DFT results

* In2LiTe3I in #8: PET-OMAD-S (machine-learned potential) formation energy -0.53 eV/atom
* Sr2Mn4Si3Ge in Amm2, at 2 GPa: PBEsol+DMFT largest paramagnetic-state d-shell local moment at long times 2.017 μ_B, max. instantaneous d moment 2.660 μ_B
* GaIn3As2Sb2 in #25, +3% (001) biaxial strain: PBEsol strain-induced change in total energy 10.58 meV/atom, mean in-plane stress (negative in compression) 1.810 GPa
* tungsten molybdenum oxide (WMo2O8) in #164: HSE06 (remark: doubtful: it includes the strain energy of another functional's geometry) formation energy -1.90 eV/atom
* Fe-Rh-Au-Ga compound FeRh4AuGa2 in #123: PBEsol formation energy -0.32 eV/atom
* CaRh5 in P6/mmm: PET-OMat-S (machine-learned potential) (remark: without LO-TO splitting) highest Γ-point phonon frequency 245 cm^-1
* Lu2S3 in Pnma, on the lattice of Sb2S3: CAM-B3LYP computed direct band gap 5.412 eV, median energy of optical transitions 9.111 eV
* zirconium platinum nickel silicide (Zr2PtNiSi4) in #36, +2.25% (001) biaxial strain: r2SCAN DOS near EF (about ±0.4 eV) 0.474 states/eV per atom, strain-induced change in total energy 10.82 meV/atom, mean in-plane stress (negative in compression) 4.775 GPa
* lead molybdenum fluoride (PbMoF6) in #149, uniaxial strain ε = +3% along [0001]: LDA computed VBM–CBM gap 0.00 eV
* C4H5F2NO2 in #14, external pressure of 3 GPa: r²SCAN+D3(BJ) (remark: doubtful) effective mass of electrons 3.76 m_e
* Cu3PSSe3 in #8: PET-OMAD-S (machine-learned potential) bulk modulus B0 78 GPa
* rock-salt AlN: WC computed VBM–CBM gap 4.67 eV; vs experimental value: AlN (2H, P63mc): band gap = 6.2 eV (300 K)
* HfTaS2Se2 in C2/m: OFR2 DOS near EF (about ±0.2 eV) 0.370 states/eV per atom
* barium bismuth tantalum oxide (Ba2BiTaO6) in #25, uniaxial strain ε = -1% along [010]: PBEsol direction-averaged hole mass mh (harmonic mean) 1.108 m_e, strain-induced change in total energy 0.365 meV/atom, uniaxial stress (+ tensile, − compressive) -0.598 GPa
* Nb5Pd in Cmmm: rVV10 DOS near EF (about ±0.2 eV) 0.865 states/eV per atom
* AlSiSb in #156, -1.5% (11-20) biaxial strain: r2SCAN out-of-plane strain ε⊥ for the (11-20) orientation 0.935 %
* CaFeF5 in Immm: r2SCAN total magnetic moment per atom 0.00 Bohr magnetons per atom
* Rh6IrPt in P4/mmm: PBEsol volume per atom 13.7 Å³ per atom
* A15 GaV3: WC (remark: doubtful) total magnetic moment per atom 0.00 Bohr magnetons per atom
* Nb2Pt2Se5Te3 in P3m1: LDA (remark: doubtful: it includes the strain energy of another functional's geometry) formation energy -0.42 eV/atom
* Ta3In2 in R-3m, at 2 GPa: r2SCAN volume per atom 19.0 Å³ per atom
* Mo-Ir-Au compound MoIrAu in #11, lattice fixed to that of MoIrNi: r²SCAN+rVV10 computed VBM–CBM gap 0.00 eV
* uranium copper arsenide (U2Cu4As5) in #139: PBEsol+D3(BJ) formation energy -0.32 eV/atom
* Fe-Pt-Al compound Fe3Pt12Al in #123, +1.5% (001) biaxial strain: HISS computed VBM–CBM gap 0.00 eV